a-HfSiO<sub>4</sub>–crystalline Hf<sub>3</sub>Al interface, interfacial oxygen 2 nm⁻² / r²SCAN (remark: a learned potential made the glass) / work function of the separated electrode 3.904 eV / ideal work of separation with unrelaxed surfaces 2.611 J/m²